Calculated properties

Crystal & Symmetry & Case & Theory & Remark & Result & experiment \\
\hline
Co-doped antipolar orthorhombic Pbca HfO2 with 3.12% Co on the cation sites and 1.56% charge-compensating O vacancies on the O sites & - & fully relaxed, single Hf31CoO63 SQS & DFT-PBEsol & not checked against measurements & energy relative to the polar o-phase (Pca2_1) -13.5 meV per formula unit & - \\
Ni3Si2 (nickel silicide) & Cmcm & - & rev-vdW-DF2 & - & formation energy from the elements -0.50 eV atom⁻¹ & Ni3Si2 (orthorhombic, Cmc21): formation enthalpy -224 kJ/mol (298 K) \\
dissociative electron capture by gaseous GeH2I2 to give GeH2I⁻ and atomic iodine & - & - & PBE0-D3(BJ)//ωB97X-D3(BJ) & not checked against measurements & 0 K thermochemical threshold energy 0.27 eV & - \\
conversion of adsorbed CH3CCHC(CH2)O and adsorbed oxygen into adsorbed CH3CCHC(CH)O and adsorbed OH on Mo(321) & - & - & optB88-vdW//rev-vdW-DF2 & not checked against measurements & reaction energy for separately adsorbed reactants and products 0.47 eV & - \\